crystal; symmetry; system; theory; calculated widest gap in the density of states around EF [eV]; calculated electronic gap between occupied and empty levels [eV]
GeSi3O8; C2; V_O[0] center (site 1 of 4), 24-atom supercell; PBE+D3; 4.914; 4.914
SnGe2Si3N8; Pm; V_Si[0] center (site 1 of 3), 28-atom supercell; HSE03; 0.665; 0.665